Computed values

Mn-doped In2O3 (Ia-3, 9.5×10²⁰ cm⁻³, 3.12% of In sites substituted) (periodic supercell, dopant charge state q = 0, site next to 6 O, undoped r2SCAN cell parameters, site point group 2, SOC not included) was studied in LAK on r2SCAN geometries (remark: not checked against measurements; another form is close in energy, and other methods may prefer it), where its total magnetization per dopant atom equals 4 μ_B, its local magnetic moment of Mn equals 3.77 μ_B and its spin magnetic moment on the atoms coordinating Mn equals 0.03 μ_B. cubic BN (F-43m) doped with C on 6.25% of the B sites (5.3×10²¹ cm⁻³) (neutral dopants in a periodic supercell, lattice constants fixed at the undoped r2SCAN values, 3m site symmetry, without SOC) was studied in LAK on r2SCAN geometries (remark: not checked against measurements), where its total magnetization per dopant atom equals 1 μ_B, its local magnetic moment of C equals 0.46 μ_B and its spin magnetic moment on the atoms coordinating C equals 0.12 μ_B.